| formula | symmetry | system | theory | remark | result |
|---|---|---|---|---|---|
| Nb5Pd4As4 (110) surface | I4/m, #87 | 22.2 Å film | DFT-PBEsol | - | density of states within about 0.2 eV of the Fermi energy 0.480 states/eV per atom |
| Ta5Ru | C2/m | - | DFT-r2SCAN | - | density of states within about 0.2 eV of the Fermi energy 0.671 states/eV per atom |
| IrGa2O6 (100) surface | Pnnm, #58 | 9.0 Å film | DFT-HSE06 | - | density of states within about 0.2 eV of the Fermi energy 0.164 states/eV per atom |
| Ta6VFe (100) surface | I4/mmm, #139 | 6.7 Å film | DFT-HSE06 | doubtful | density of states within about 0.2 eV of the Fermi energy 0.892 states/eV per atom |
| BaPd2Ga (10-10) surface | P6_3/mmc, #194 | 3.8 Å film | HISS | - | density of states within about 0.2 eV of the Fermi energy 0.457 states/eV per atom |
| BaPtAuBi2 | - | film, in (100) orientation,, about 10 Å thick (on the ordered crystal's own axes), with Sb for the outermost Bi | DFT-r2SCAN | - | density of states within about 0.2 eV of the Fermi energy 0.361 states/eV per atom |
| Ni2AgIn2 | - | film, in (0001) orientation,, about 10 Å thick (on the ordered crystal's own axes), with Pd for the outermost In | DFT-HSE06 | - | density of states within about 0.2 eV of the Fermi energy 0.317 states/eV per atom |
| TiAgAl2 (100) surface | I-4m2, #119 | 9.7 Å film | DFT-PBEsol | - | density of states within about 0.2 eV of the Fermi energy 0.972 states/eV per atom |
| Ag2In (101) surface | I4_1/amd, #141 | 8.2 Å film | DFT-HSE06 | doubtful | density of states within about 0.2 eV of the Fermi energy 0.330 states/eV per atom |
| Co3Ni2Si5 (110) surface | P4/mmm, #123 | 3.9 Å film | DFT (LDA) | doubtful | density of states within about 0.2 eV of the Fermi energy 0.523 states/eV per atom |
| Nb4Mo (110) surface | I4/m, #87 | 10.3 Å film | optB88-vdW | - | density of states within about 0.2 eV of the Fermi energy 1.083 states/eV per atom |
| MoNiSi (100) surface | Pnma, #62 | 11.9 Å film | DFT-PBEsol | - | density of states within about 0.2 eV of the Fermi energy 0.681 states/eV per atom |
| Ag2CuIn4 (110) surface | C2/m, #12 | 8.1 Å film | HSE12s | - | density of states within about 0.2 eV of the Fermi energy 0.422 states/eV per atom |
| ZnIn8 (101) surface | I4/mmm, #139 | 8.2 Å film | DFT-PBEsol | doubtful | density of states within about 0.2 eV of the Fermi energy 0.418 states/eV per atom |
| Ti2Co3Al (100) surface | Cmmm, #65 | 8.2 Å film | N12 | - | density of states within about 0.2 eV of the Fermi energy 0.799 states/eV per atom; largest atomic spin magnetic moment 0.001 Bohr magnetons |
| Ta2Nb2C3 | R-3m | (10-11) surface, 10.7 Å film | r2SCAN+SOC | doubtful: the cells may differ in a second way, such as a distortion that only some of them made, so their differences needn't come from the stated change | density of states within about 0.2 eV of the Fermi energy 0.380 states/eV per atom |
| Mn3Sb2 (10-11) surface | R-3m, #166 | 4.5 Å film | DFT-r2SCAN | - | density of states within about 0.2 eV of the Fermi energy 0.394 states/eV per atom; spin polarization near the Fermi level -0.66 %; largest atomic spin magnetic moment 4.105 Bohr magnetons |
| Ag7Cu3 (110) surface | P4/mmm, #123 | 8.1 Å film | optB88-vdW | - | density of states within about 0.2 eV of the Fermi energy 0.305 states/eV per atom |
| TiIrCuAl (110) surface | F-43m, #216 | 6.4 Å film | DFT-PBEsol | - | density of states within about 0.2 eV of the Fermi energy 0.799 states/eV per atom |
| HfZr2Zn3 (110) surface | P4/mmm, #123 | 4.6 Å film | SOGGA | doubtful: the cell's symmetry or starting geometry may have kept it from a lower structure | density of states within about 0.2 eV of the Fermi energy 1.516 states/eV per atom |
| Pd8Au2Te (100) surface | C2/m, #12 | 6.9 Å film | DFT-r2SCAN | - | density of states within about 0.2 eV of the Fermi energy 0.725 states/eV per atom |
| CoCu2 | P2/m | (001) surface, 6.2 Å film | DFT-r2SCAN | - | density of states within about 0.2 eV of the Fermi energy 0.492 states/eV per atom; spin polarization near the Fermi level -32.00 %; largest atomic spin magnetic moment 1.952 Bohr magnetons |
| Au3GaSn (100) surface | P2_1/m, #11 | 10.9 Å film | AM05 | - | density of states within about 0.2 eV of the Fermi energy 0.328 states/eV per atom |
| NbSn2S6 | C2/m, #12 | - | HSE06+D3(BJ) | - | density of states within about 0.2 eV of the Fermi energy 0.172 states/eV per atom |